NiPt (space group R$\bar{3}$m, No. 166) was studied in DFT (r2SCAN), where its atomic volume equals 13 A^3/atom.
beta-V$_{2}$O$_{5}$ (space group P2$_{1}$/m, No. 11) was studied in r²SCAN+U+rVV10, where its pressure coefficient of the mean refractive index equals 28.24 10⁻³ per GPa, its maximum stress-optic coefficient equals 16.04 per TPa, its maximum acousto-optic figure of merit M$_{2}$ for longitudinal waves equals 64.05 10⁻¹⁵ s³/kg and its largest Brillouin scattering figure of merit n⁷p²/ρv equals 1078.9 10⁻⁹ m² s/kg.
The (001) surface of NbFeSn (space group Pnma) was studied in DFT (r2SCAN), where its surface energy σ equals 1.6 J/m².
Mg$_{3}$ZnO$_{4}$ (space group Cmmm, No. 65) was studied in DFT (r2SCAN), where its atomic volume equals 9 A^3/atom.
Within RPBE, the (001) face of Nb$_{2}$S (space group P4/nmm, No. 129) (slab: large) is found to have a RPBE adsorption energy of H of 0.63 eV.
Zn$_{5}$NiS$_{5}$ (space group I$\bar{4}$, No. 82) was studied in hybrid DFT (HSE06), where its calculated bandgap energy equals 1.4 eV.
Within r²SCAN+rVV10, Hf$_{2}$O$_{2}$SeS (space group P4mm, No. 99) is found to have a heat of formation of -2.7 eV/atom.
Within r²SCANh, Ag$_{14}$In$_{7}$Ga$_{6}$SbO$_{28}$ (space group P$\bar{3}$, No. 147) is found to have an atomic volume of 14 A^3/atom.
The (100) surface of Fe3Co4Al (space group Im-3m) was studied in DFT (r2SCAN), where its surface energy σ equals 2.9 J/m².
The hydrogen interstitial (H$_{\mathrm{i}}$) in LaAuO$_{2}$ (space group R$\bar{3}$m, No. 166) was studied in r²SCAN, against HSE06's band edges, where its E$_{C}$ − E$_{D}$ equals 0.98 eV, its acceptor charge transition level referenced to the VBM equals 2.74 eV, its deepest defect energy level (above the VBM or below the CBM, whichever is closer) equals 0.98 eV and its E$_{f}$(H_i⁺) at the VBM referenced to H$_{2}$(g) equals -0.88 eV.
Within HSE06, as a correction to r²SCAN+rVV10, the (010) face of Rb$_{2}$K$_{4}$Mg$_{3}$Si$_{3}$Te$_{6}$Se$_{6}$ (space group C2, No. 5) (remark: from the mean of two faces 0.7 eV apart; about 0.4 eV less on a face of like energy) is found to have an IP_HSE06 of 5.01 eV and a hybrid-functional (HSE06) electron affinity at the most stable facet of 2.24 eV.
The (10$\bar{1}$2) face of Ba$_{2}$Th$_{3}$CSb$_{3}$ (space group P6$_{3}$/mcm, No. 193) was studied in DFT (r2SCAN), where its surface energy σ equals 0.5 J/m².